Q: What does RPBE ΔSCF on r2SCAN+rVV10 geometries give for a surface Ru atom (bonded to O and 9 Ru, and to C of the adsorbate; 1.1 Å below the adsorbate-free surface's top heavy atom; one of 2 alike) beside intact adsorbed CH2 on (2×2)-O_hcp/Ru(0001) at θ_O = 0.25 (adsorbate coverage of 0.99 per nm²)?
A: The core-level Ru 3d5/2 binding energy (from the Fermi level, calibrated to one measured line) is 280.12 eV and the core-level Ru 3d5/2 binding-energy shift (relative to the substrate's own line) is 0.13 eV.